Within LDA+SOC, SnBr4 (#215) (on the lattice of SnCl4) is found to have a computed smallest direct gap of 1.465 eV. As measured, Mn2SnO4 (spinel, Fd-3m) has a transverse speed of sound of 3.1 km/s (polycrystal). Within DFT-PBEsol, Mn2SnO4 (Cmmm) is found to have a transverse speed of sound in a polycrystal of 2.769 km/s and an elastic Debye temperature of 399.6 K. Within AK13, SrCaMgTe3 (C2/c) is found to have a hole mass (harmonic mean over directions) of 0.521 m_e. Nb2CdC (P63/mmc) was studied in DFT-PBEsol, where its volume equals 15.4 Å³/atom. Cu2SnSiO6 (#25) (on the lattice of Cu2SnGeO6) was studied in r2SCAN+D3(BJ), where its net magnetic moment equals 0.20 μB/atom. Mg4SSe2Te (#160) was studied in DFT-r2SCAN, where its hole mass (harmonic mean over directions) equals 0.517 m_e. BaIrSiO6 (#149) (-1% uniaxial strain along [11-20]) was studied in vdW-DF-C09, where its net magnetic moment equals 0.14 μB/atom. Zn2Ge2P3Sb (#5) was studied in DFT-PBEsol, where its computed smallest direct gap equals 0.631 eV. Within RPA@r2SCAN, NaCaCO3F (#187) is found to have a formation energy of -2.53 eV/atom. Within DFT-PBEsol, YGaN2 (#156) is found to have a shear modulus (Hill average) of 37.31 GPa, a Young's modulus (Hill average) of 102.1 GPa, an elastic constant C11 of 186.7 GPa, an elastic constant C12 of 90.44 GPa and an elastic constant C13 of 105.9 GPa. MgZnZr2Bi2 (#74) was studied in PET-OMAD-S (machine-learned potential), where its shear modulus (Hill average) equals 28.52 GPa, its Young's modulus (Hill average) equals 73.42 GPa, its highest zone-centre vibration of the computed cell equals 260.8 cm⁻¹, its energy of mixing from MgZrBi and ZnZrBi in the P4/nmm structure equals 15.70 meV/atom, its Poisson's ratio (Hill average) equals 0.287 and its longitudinal speed of sound in a polycrystal equals 3.407 km/s. TaVSn2 (#107) (at 2 GPa) was studied in PET-OMAD-S (machine-learned potential), where its lowest optical phonon at the zone centre (negative if imaginary) equals 71.66 cm⁻¹. Co8N (Fm-3m) was studied in DFT-r2SCAN, where its lattice constant a equals 7.173 Å, its density equals 8.736 g/cm³, its mean distance to the nearest neighbour equals 2.025 Å, its shortest distance from Co to its first shell of neighbours equals 1.878 Å and its longest distance from Co to its first shell of neighbours equals 2.538 Å. Within DFT-r2SCAN, CsK2TlCl4 (#10) is found to have a hole mass (harmonic mean over directions) of 1.847 m_e. Ca3SeC3 (#187) (-1% biaxial strain in the (0001) plane) was studied in DFT-r2SCAN, where its volume equals 18.8 Å³/atom. Within DFT-PBEsol, Na3HF2 (#71) (+1.6% uniaxial strain along [001]) is found to have a lowest optical phonon at the zone centre (negative if imaginary) of 146.5 cm⁻¹, a mean electronic relative permittivity of 2.231 and a long-wavelength refractive index (mean over directions) of 1.494. Li3InAl2S6 (#82) was studied in PET-MAD-S 1.6 (machine-learned potential), where its formation energy equals -1.39 eV/atom. Within DFT-HSE06, Eu4CdSTe4 (R3m) is found to have a largest spin moment on one atom of 6.966 μB. BaAu3Si (#107) was studied in DFT-PBEsol, where its resistivity times mean free path, ρλ (along c) equals 18.57 10⁻¹⁶ Ω m². Within DFT-r2SCAN, TiVSn2O8 (#71) (remark: doubtful) is found to have a hole mass (harmonic mean over directions) of 3.053 m_e. Sn3Si7 (#160) (on the lattice of Ge3Si7) was studied in DFT (LDA), where its density of states within about 0.2 eV of the Fermi level equals 0.107 states/eV per atom. Within MACE-MPA-0 (machine-learned potential), Y3IrNi2 (P4/mmm) is found to have an elastic constant C44 of 28.89 GPa, a Poisson's ratio (Hill average) of 0.342, a longitudinal speed of sound in a polycrystal of 4.107 km/s, a transverse speed of sound in a polycrystal of 2.013 km/s and an elastic Debye temperature of 248.4 K. Within DD-RSH-CAM, NaLi2BiI6 (R3) is found to have a computed smallest direct gap of 4.193 eV. K2AuBr2Cl2 (#65) was studied in optB88-vdW, where its elastic Debye temperature equals 157.6 K. Within DFT-PBEsol, A15 V3Ga (Pm-3n) (-1.5% biaxial strain in the (001) plane) is found to have a volume of 13.1 Å³/atom. Within MS-PBEl, LiZr3 (#59) is found to have a computed band gap of 0.00 eV. Within DFT-HSE06, Cu2CdSiS2Se2 (#42) (remark: without LO-TO splitting) is found to have a highest zone-center phonon frequency of 480 cm-1. SnGe2SiO8 (C2/m) was studied in DFT-r2SCAN, where its mean electron effective mass equals 0.28 m_e. Within HISS, HgBe2ZnS2Se2 (#35) is found to have a computed band gap of 2.79 eV. Within PET-MAD-S 1.6 (machine-learned potential), AgCuAl4 (#166) is found to have a formation energy of -0.10 eV/atom. Cd6S3SeTe2 (#156) was studied in DFT (LDA) (remark: doubtful: it includes the strain energy of another functional's geometry), where its formation energy equals -0.50 eV/atom. Within DFT-PBEsol, Mg2Ti2Au2AgZn (#115) is found to have a formation energy of -0.33 eV/atom.